Calculations on gaseous Ti(O)H2 (name: dihydridooxotitanium) with binary-encounter-Bethe (BEB) theory on Hartree-Fock orbitals with an ωB97M-V threshold (remark: not checked against measurements; Hartree-Fock's electronic state may differ from DFT's) yield a peak total electron-impact ionization cross section of 5.89 Å² and an electron energy at the peak of the ionization cross section of 76 eV. With r²SCAN on r²SCAN+rVV10 geometries, we obtain for a surface Mo atom (bonded to O and 10 Mo, and to C of the adsorbate; 1.1 Å below the adsorbate-free surface's top heavy atom; one of 2 alike) beside reacted HfCp2Me2 (split into C11H13Hf (on O) and CH3 (on Mo)) on Mo(110), with half a layer of O in threefold hollows (2×1) (coverage 0.89 per nm²) (remark: other products may be lower) a Bader charge of Mo (ground state) of 0.56 e and a Bader charge of Mo (with the core hole, counting its charge) of 0.10 e. With B2GP-PLYP-D3(BJ)//ωB97X-D3(BJ), we obtain for the gas-phase dissociative electron attachment e⁻ + GeCpCl3 → GeCpCl2 + Cl⁻ (remark: not checked against measurements) a thermochemical threshold energy at 0 K of 0.44 eV. With HSE06, we obtain for a carbon dopant on a nitrogen site neighboring a carbon dopant on a silicon site in β-Si3N4 (P6_3/m, #176) (charge +2, spin 1/2, on the N site with 3 Si at a mean 1.73 Å, about Cs symmetry, nucleus: C with 1 N at 1.44 Å, 1 C at 1.47 Å and 1 Si at 1.95 Å, part of the defect and with the most spin) a principal ¹³C hyperfine value (smallest in size) of 38.8 MHz, a principal ¹³C hyperfine value (middle in size) of 40.1 MHz, a principal ¹³C hyperfine value (largest in size) of 276 MHz and a core-polarization part of the isotropic ¹³C hyperfine coupling of -93.4 MHz. With r2SCAN, we obtain for an O atom (bonded to 2 Ga and 2 Zn; 3.89 Å from the defect) at interstitial H (charge -1; as a hydroxyl; nearest metals Zn at 2.4 Å, Ga at 2.4 Å, Zn at 2.4 Å, Zn at 2.7 Å and Zn at 2.7 Å) in Ga-Zn-O in the amorphous phase (Ga:Zn at. ratio 1:2) (remark: such values missed their lab check; a learned potential made the glass; metals trap two of the electrons, and in HSE06 such forms are almost never as stable as charge +1) a quadrupole coupling C_Q of ¹⁷O of 0.94 MHz and a field-gradient asymmetry η of 0.15. With RPBE//rev-vdW-DF2, we obtain for C2H2 adsorbed on Si-terminated NiSi2(111) (remark: the same calculation in rev-vdW-DF2 missed its lab check on binding energies) a harmonic free energy of adsorption at 10 Pa (200 °C) of 0.02 eV, a harmonic free energy of adsorption at 10 Pa (300 °C) of 0.29 eV and a harmonic free energy of adsorption at 10 Pa (400 °C) of 0.55 eV. Calculations on aqueous-phase C2H3O2⁻ (singlet; ligand, in any protonation state: acetate) with ωB97M-V/SMD//B3LYP-D4 with no outer waters yield an intrinsic atomic orbital charge on the most negative donor atom of -0.80 e. Calculations on rutile TiO2 with 2 La for Ti and 1 O vacancy in 8 formula units (lowest arrangement found, (110) film clamped to the lattice of SnO2, space group P1) with r²SCAN+rVV10 (remark: not checked against measurements; the rutile cell is probably only metastable; the rutile cell is partly reconstructed; for one orientation of the dopants) yield a mean bond length of Ti of 1.871 Å, a shortest bond of Ti of 1.721 Å, an effective coordination number of Ti of 4.6, a largest displacement of Ti from its ideal site of 0.85 Å, a mean bond length of La of 2.434 Å and a shortest bond of La of 2.299 Å. With harmonic transition-state theory on rev-vdW-DF2, we obtain for the reaction TiF2* + H* → TiF* + HF* on the Si/Ti-terminated Ti5Si3(0001) surface (remark: this method missed its lab check on barriers; the program warned about an electronic state) a log10 of the forward rate constant in s⁻¹ (200 °C, per site at unit coverages) of -19.4, a log10 of the forward rate constant in s⁻¹ (300 °C, per site at unit coverages) of -13.6, a log10 of the forward rate constant in s⁻¹ (400 °C, per site at unit coverages) of -9.5 and a log10 of the backward rate constant in s⁻¹ (300 °C, per site at unit coverages) of 12.8. With RPBE ΔSCF on r²SCAN+rVV10 geometries, we obtain for a surface Ru atom (bonded to 9 Ru, and to F of the adsorbate; 1.2 Å below the adsorbate-free surface's top heavy atom) beside reacted NF3 (split into FN (on Ru) and 2 × F (on Ru)) on Ru(0001) with one hcp-bound O atom per four top-layer Ru atoms (2×2 periodicity) (adsorbed at an areal density of 0.99/nm²) (remark: its lab check passed, but had no case like this; other products may be lower) a core-level Ru 3d5/2 binding energy (from the Fermi level, calibrated to one measured line) of 280.05 eV and a core-level Ru 3d5/2 binding-energy shift (relative to the substrate's own line) of 0.05 eV. With rev-vdW-DF2//r²SCAN+rVV10, we obtain for 3-hexyne adsorbed on amorphous WO3 with 4.1 OH per nm² (a model of tungsten's native oxide) (1.46 nm² cell) (remark: not checked against measurements; one patch of a glass that a learned potential made) a molecular adsorption energy (negative if bound) of -0.83 eV. With ωB97X-D3(BJ), we obtain for gaseous GaMe2(dmae) (name: (2-dimethylaminoethoxo)dimethylgallium) a Ga-C distance (center to ligand) of 1.976 Å, a Ga-O distance of 1.864 Å, a Ga-N distance of 2.140 Å, a C-Ga-C angle of 122 degrees, a smallest C-Ga-N angle of 105 degrees and a largest C-Ga-N angle of 107 degrees. Calculations on HBr adsorbed on Si-terminated NbSi2(10-12) with r²SCAN+rVV10//rev-vdW-DF2 (remark: the same calculation in rev-vdW-DF2 missed its lab check on binding energies) yield a harmonic free energy of adsorption at 10 Pa (200 °C) of 0.74 eV, a harmonic free energy of adsorption at 10 Pa (300 °C) of 0.94 eV and a harmonic free energy of adsorption at 10 Pa (400 °C) of 1.14 eV. Calculations on the Ir(acac)(CO)2/H2 thermal ALD process for Ir on Ir(111) (doses: 10 Pa for 2 s then 100 Pa for 10 s, with 5 s purges, acac: acetylacetonate) with a mean-field microkinetic model on r²SCAN+rVV10//rev-vdW-DF2 (worse than guessing on published processes) (remark: this model missed its lab check; the model has no sink for the precursor's carbon, so any that stays limits growth; unlimited, CVD-like growth from an endless supply of gas, with solid C favoured) yield a net Ir growth per cycle (400 °C) of 10 atoms/nm². Calculations on Al on Si's site next to interstitial Cu in α-quartz SiO2 (P3221) (charge -1, spin 1/2, about C2 symmetry, nucleus: Si with 4 O at 1.65 to 1.72 Å and 1 Cu at 2.30 Å, 2.3 Å from the atom with the most spin) with DD-PBE0 on HSE06 geometries (remark: this charge is never the stable one; the isotropic part lacks core polarization) yield an isotropic ²⁹Si hyperfine coupling a of -373 MHz and an axial ²⁹Si hyperfine coupling b (A∥ = a + 2b) of -25.3 MHz. With r²SCAN+rVV10, we obtain for the reaction Mo(NtBu)2(NMe2)2 → Mo(NtBu)2(NMe2)* + NMe2* (Mo(NtBu)2(NMe2)2 = bis(tert-butylimido)bis(dimethylamido)molybdenum) at a full inhibitor layer of acetylacetone (enol) (bound by Hacac → C5H7O2* + ½ H2; 3.4 per nm²), less one molecule per cell, on clean (100)-oriented TiN surface (simulation cell cross-section 1.78 nm²) (remark: an unconfirmed saddle) a Bader charge of the reacting Ti atom at the transition state of 1.95 e, a Bader charge of the reacting Mo atom at the transition state of 2.05 e and a Bader charge of the reacting N atom at the transition state of -1.14 e.